Pr2CuGe6H3 [C2/m] by DFT (r2SCAN) (remark: 4f moments left out) → maximum magnetic moment on an individual atom 0.08 Bohr magnetons, μ_0M_s 0.02 T, magnitude of the spin polarization at the Fermi level 36 %
CoNiBeGe [F-43m] by DFT (r2SCAN) → maximum magnetic moment on an individual atom 1.08 Bohr magnetons, μ_0M_s 0.37 T, magnitude of the spin polarization at the Fermi level 34 %, ferromagnetic stabilization energy relative to the lowest competing magnetic order 54 meV per magnetic atom